First-principles data

| Crystal | System | Method | Average hole effective mass (HSE06) [m0] |
|---|---|---|---|
| cubic pyrochlore scandium pyrogermanate | carriers: holes | HSE06 with spin-orbit coupling where it matters, averaged at 300 K | 2.15 |